Computed values

r2SCAN+rVV10 gives Ba2 Se6 Tl2 U1 (C2/m) a ΔHf of -1.38 eV atom⁻¹.

r2SCAN+rVV10 gives Gd1 O1 Se1 Tl1 (P4/nmm) a ΔHf of -2.23 eV atom⁻¹.

DFT (r2SCAN) gives Br2 Cu3 O4 Ra2 (I4/mmm) a ΔHf of -1.61 eV atom⁻¹.

DFT (r2SCAN) predicts that Al2 Cr1 Ir2 Pd1 Ti2 (P4̄m2) has a ΔHf of -0.83 eV atom⁻¹.

DFT (r2SCAN) predicts that C2 Ca1 Fe2 (Fddd) has a ΔHf of -0.02 eV atom⁻¹.

DFT (r2SCAN) predicts that As2 Ti1 Zr6 (P6̄2m) has a ΔHf of -0.64 eV atom⁻¹.

DFT (r2SCAN) predicts that Cu5 Zn8 (I4̄3m) has a ΔHf of -0.13 eV atom⁻¹. Measurements on it find a formation enthalpy of -0.126 eV/atom (298 K).

DFT (r2SCAN) gives Pd6 Pt2 Sb1 (Immm) a ΔHf of -0.14 eV atom⁻¹.

DFT (r2SCAN) predicts that Au2 Ca8 Ga1 (Cm) has a ΔHf of -0.40 eV atom⁻¹.

DFT (r2SCAN) predicts that Nb1 Ni1 Pt5 (P4/mmm) has a ΔHf of -0.42 eV atom⁻¹.

r2SCAN+rVV10 gives Au1 Ba1 Bi2 Pd1 (P2₁/m) a ΔHf of -0.64 eV atom⁻¹.

r2SCAN+rVV10 gives Ag4 Cl5 Li1 (P3m1) a ΔHf of -0.88 eV atom⁻¹.

r2SCAN+rVV10 predicts that Ba1 F12 Os2 (P1̄) has a ΔHf of -2.52 eV atom⁻¹.

DFT (r2SCAN) gives LiBaLaS3 (Pnma) a ΔHf of -2.28 eV atom⁻¹.

DFT (r2SCAN) gives Au1 Pd1 V3 (I4mm) a ΔHf of -0.18 eV atom⁻¹.

DFT (r2SCAN) gives Ge1 Sc2 Zn3 (Fmmm) a ΔHf of -0.52 eV atom⁻¹.

DFT (r2SCAN) gives YMg11Zn (C2/m) a ΔHf of -0.05 eV atom⁻¹.

DFT (r2SCAN) gives MgGaSnS4 (Imma) a ΔHf of -0.86 eV atom⁻¹.

DFT (r2SCAN) gives Fr2Pu2O7 (C2/m) a ΔHf of -2.56 eV atom⁻¹.

DFT (r2SCAN) predicts that As2 Ni1 Sc2 (P6₃/mmc) has a ΔHf of -1.26 eV atom⁻¹.

DFT (r2SCAN) predicts that Mo5 W4 Zr1 (P4/mmm) has a ΔHf of -0.01 eV atom⁻¹.

DFT (r2SCAN) gives Hf1 Ir2 Zn1 (P4/mmm) a ΔHf of -0.79 eV atom⁻¹.

DFT (r2SCAN) predicts that Ta2AuC (P63/mmc) has a ΔHf of -0.49 eV atom⁻¹.

DFT (r2SCAN) predicts that Ag3 Cd4 F12 (Im3̄) has a ΔHf of -1.98 eV atom⁻¹.

r2SCAN+rVV10 gives KYGeS3 (P21/m) a ΔHf of -1.53 eV atom⁻¹.

r2SCAN+rVV10 gives Ba1 S8 Ta4 (P1̄) a ΔHf of -1.45 eV atom⁻¹.

DFT (r2SCAN) gives Cu1 Sc2 (Pnma) a ΔHf of -0.21 eV atom⁻¹.

DFT (r2SCAN) gives Sc6AlSb2 (P-62m) a ΔHf of -0.70 eV atom⁻¹.

r2SCAN+rVV10 predicts that Cl8 H2 Na1 Sb1 (C2/m) has a ΔHf of -1.05 eV atom⁻¹.

DFT (r2SCAN) gives Ca7Y (Fm-3m) a ΔHf of 0.05 eV atom⁻¹.

DFT (r2SCAN) gives Pt1 Sn3 Sr2 (Cm) a ΔHf of -0.73 eV atom⁻¹.

DFT (r2SCAN) predicts that MnFe2Pd6 (C2/m) has a ΔHf of -0.21 eV atom⁻¹.